{"formula": "triclinic C4H20B4Cl2N2O6", "sg": "P-1, No. 2", "case": "at 2 gigapascals", "xc": "rVV10", "average volume per atom [Å³/atom]": 8.3}